DFT results

NaHSe (I4mm); vdW-DF2; volume 23.3 Å³/atom
SrPt2Zn3 (P6/mmm); PET-MAD-S 1.6 (machine-learned potential); volume 18.5 Å³/atom
CoAgTe4 (P2/m), pressure: 1 GPa; DFT-LDA; volume 22.9 Å³/atom
TiPtCoAl (F-43m); HSE06 hybrid DFT (remark: not the ground state); volume 14.0 Å³/atom
PbMg5Se6 (C2/m); r2SCAN meta-GGA; volume 22.1 Å³/atom
BaCa3Te4 (Pm-3m); DFT (PBEsol); volume 34.4 Å³/atom
GeSn9 (R3m); r2SCAN meta-GGA; volume 34.1 Å³/atom
Mg3GeN (Pm-3m); TM; volume 15.0 Å³/atom